Computed values

compound; space group; observed; method; remark; result
tetragonal Ga₆HfSc; P4/mmm; -; vdW-DF2; -; E_f -0.2 eV per atom
hexagonal LaSiGe; P6/mmm; -; hybrid DFT (HSE06); doubtful: it includes the strain energy of another functional's geometry; E_f -0.7 eV per atom
PtPdCuSn; I-4m2; -; DFT (r2SCAN); -; calculated energy gap 0.0 eV
orthorhombic Al₂Te₅; Cmc2₁; -; HSE06+D3(BJ); -; calculated energy gap 1.4 eV
trigonal CdS; P3₂21; CdS (α (hexagonal), P63mc): formation enthalpy -162 kJ/mol (298 K); hybrid DFT (HSE06); doubtful: it includes the strain energy of another functional's geometry; E_f -0.7 eV per atom
D03-ordered AlFe₃; -; ordered moment 1.46 μB (D03, for Fe, 298 K, A site, neutron diffraction); DFT (LDA); -; "DOS within ~0.2 eV of EF 1.018 states/eV per atom; average Fermi velocity 2.166 10⁵ m/s; spin polarisation near the Fermi level -34.63 %; largest local spin magnetic moment μ_spin 2.345 μB"
trigonal ZnBaSbH; P3m1; -; MACE-MPA-0+D3(BJ) (machine-learned potential); -; E_f -0.7 eV per atom
monoclinic Os₂Se₅; C2/m; -; DFT-PBEsol; without LO-TO splitting; maximum zone-center phonon frequency (no LO-TO splitting) 386 cm^-1
GaAl3As2PSb; Pm; -; DFT (LDA); -; V/N 23 Å3/atom
triclinic GaInZnSe₂STe; P1; -; DFT-PBEsol; without LO-TO splitting; maximum zone-center phonon frequency (no LO-TO splitting) 315 cm^-1
rhombohedral RhLiTe₂; R3̄m; -; PET-MAD-S 1.6 (machine-learned potential); without LO-TO splitting; maximum zone-center phonon frequency (no LO-TO splitting) 205 cm^-1
Ti6C5; C2/m; -; DFT-PBEsol; without LO-TO splitting; maximum zone-center phonon frequency (no LO-TO splitting) 720 cm^-1